* InSbSe (space group Pm), freestanding sheet, layer number N = 1: rVV10 me* 0.20 m_e
* Ga₉Ir₂ (space group Pc), germanium at the gallium position (Ge_{Ga}) (site 4 of 9), 1/36 substitution: HSE06 hybrid DFT electronic DOS in a window of about ±0.4 eV centered on the Fermi energy 0.173 states/eV per atom
* FeCu2Al4 (space group I4/mmm), (101) surface, 3.8 Å film: DFT (PBEsol) electronic DOS in a window of about ±0.2 eV centered on the Fermi energy 0.552 states/eV per atom
* PtTe₂ (space group P-3m1), scandium at the platinum position (Sc_{Pt}), 1/9 substitution: MS1 (remark: doubtful: it includes the strain energy of another functional's geometry) substitution energy E_sub -0.33 eV